First-principles data

Task: estimate the DFT-r2SCAN result for Sn2W3Ta2 (I4/mmm, No. 139).
Answer: cell volume per atom 19 Å³/atom